First-principles data

orthorhombic hafnium oxide in Pca2_1, Cd substituting for Hf (Cd_Hf) by DD-RSH-CAM => distance from the Cd atom to its nearest neighbour, O (charge 0) 2.12 Å, displacement of the Cd atom from the lattice site (charge 0) 0.10 Å, distance from the Cd atom to its nearest neighbour, O (charge -2) 2.14 Å, displacement of the Cd atom from the lattice site (charge -2) 0.08 Å
wurtzite zinc oxide, Cd substituting for Zn (Cd_Zn) by HSE06 => distance from the Cd atom to its nearest neighbour, O (charge 0) 2.13 Å, displacement of the Cd atom from the lattice site (charge 0) 0.01 Å
low quartz (silica), Cd substituting for Si (Cd_Si) by HSE06 (remark: this charge state isn't settled) => distance from the Cd atom to its nearest neighbour, O (charge 0) 1.95 Å, displacement of the Cd atom from the lattice site (charge 0) 1.39 Å, distance from the Cd atom to its nearest neighbour, O (charge -1) 2.01 Å, displacement of the Cd atom from the lattice site (charge -1) 0.37 Å, distance from the Cd atom to its nearest neighbour, O (charge -2) 2.08 Å, displacement of the Cd atom from the lattice site (charge -2) 0.27 Å